Computed values

rutile TiO2 (P42/mnm), Cu on Ti's site, charge -2, spin 1/2, about C2h symmetry, nucleus: Ti with 6 O at 1.85 to 2.12 Å, 3.44 Å from the atom with the most spin, mean of 2 alike / HSE06 (remark: hardly checked against measurements for such a metal) / isotropic ⁴⁷Ti hyperfine coupling a: -0.80 MHz / axial ⁴⁷Ti hyperfine coupling b (A∥ = a + 2b): -0.28 MHz